DFT results

With optPBE-vdW, we obtain for Ta₄B₃P [R3̄m] (lattice fixed to that of Ta₄C₃P) a mean density of states in a window of roughly ±0.2 eV centred on E_F of 0.404 states/eV per atom.
With GFN1-xTB (tight binding), we obtain for SnSi₄CGe₄ [I4̄m2] a mean density of states in a window of roughly ±0.2 eV centred on E_F of 0.047 states/eV per atom.
With r²SCAN, we obtain for TiCuCdSe₄ [I4̄] a mean density of states in a window of roughly ±0.2 eV centred on E_F of 0.737 states/eV per atom.
Calculations on BaIn6Si2 [P4/mmm] with LDA yield a mean density of states in a window of roughly ±0.2 eV centred on E_F of 0.455 states/eV per atom.
With LDA (VWN), we obtain for CoFeTaTi [F4̄3m] a mean density of states in a window of roughly ±0.2 eV centred on E_F of 1.182 states/eV per atom, an average Fermi velocity of 2.714 10⁵ m/s, a spin polarisation near the Fermi level of 7.57 % and a largest atomic spin magnetic moment of 0.719 μ_B.
Calculations on Nb₂WS₆ [P6̄m2] (pressurized to 1.5 GPa) with mTASK yield a mean density of states in a window of roughly ±0.2 eV centred on E_F of 0.527 states/eV per atom.
With r²SCAN, we obtain for Ga₂Ir₂Fe₂AlZr [P4̄m2] a mean density of states in a window of roughly ±0.2 eV centred on E_F of 0.313 states/eV per atom.
Calculations on C15 Os₂U with PBEsol yield a mean density of states in a window of roughly ±0.2 eV centred on E_F of 1.974 states/eV per atom, a spin polarisation near the Fermi level of 11.71 % and a largest atomic spin magnetic moment of 1.130 μ_B.
With r²SCAN, we obtain for Ga₅RhU [P4/mmm] a mean density of states in a window of roughly ±0.2 eV centred on E_F of 0.452 states/eV per atom.
With HSE06, we obtain for D022 Ni₃Nb (+1.5% equibiaxial strain in (001)) a mean density of states in a window of roughly ±0.2 eV centred on E_F of 0.286 states/eV per atom and an average Fermi velocity of 6.030 10⁵ m/s.
Calculations on RhPbO₃ [P6₃/mmc] with vdW-DF2 yield a mean density of states in a window of roughly ±0.2 eV centred on E_F of 0.697 states/eV per atom.
Calculations on V₅Hf [Cmmm] with HSE06 yield a mean density of states in a window of roughly ±0.2 eV centred on E_F of 1.132 states/eV per atom.